Computed values

With rev-vdW-DF2, we obtain for the decomposition of surface-bound Al(CH3)Cl to surface-bound AlCl and CH3 on aluminum-terminated RuAl(100) (remark: this method puts whole depositions too far uphill) a reaction energy for separately adsorbed reactants and products of 0.35 eV.